formula	symmetry	case	theory	result
L12 PtNi₃	Pm3̄m	(111) slab, 6.3 Å thin film	PBE	density of states within about 0.2 eV of the Fermi energy 1.854 states/eV per atom; spin polarization ratio near the Fermi energy -74.34 %; maximum site-projected spin moment 0.810 μB
Cs2MnH3F3	Fmm2	-	HSE06	net spin moment 0.33 μB per atom
Ni₂AuBi	Fm3̄m	-	PBEsol	density of states within about 0.2 eV of the Fermi energy 0.540 states/eV per atom; ⟨vF⟩ 5.282 10⁵ m/s
TaNb₃O₈	Pmmm	-	r²SCAN	density of states within about 0.4 eV of the Fermi energy 0.428 states/eV per atom